Computed values

free-standing (111) slab of polar orthorhombic (Pca21) HfO2 with 5 cation layers, polar axis ∥ c, surface O-to-F exchange (2 F per O) at a coverage of 4 exchanged O per 45 Å² on each face
functional: one-shot HSE06 on r²SCAN+rVV10 orbitals and geometries
remark: this method missed its lab check; the k-mesh can miss a band edge
ionisation potential from the bulk valence band maximum at the positively polarised face: 9.37 eV
depth of the bulk valence band maximum below the vacuum level of the negative polar face: 10.75 eV

a free-standing (110) film of 6 cation layers cut from tetragonal (P42/nmc) Hf0.5Zr0.5O2, indexed on a 3.6 × 3.6 × 5.2 Å cell, Hf and Zr in alternate planes, bare
functional: HSE06 on r²SCAN+rVV10 geometries
remark: not checked against measurements; it may have no barrier to the lower form; only metastable; the k-mesh can miss a band edge
VBM depth below the mean vacuum level of the two faces: 8.16 eV
mean of the top- and bottom-surface EAs: 3.26 eV
computed electronic band gap (counting any surface states): 4.9 eV